| compound | symmetry | functional | formation energy [eV/atom] |
|---|---|---|---|
| Al4SbSe3 | #139 | r²SCAN | -0.37 |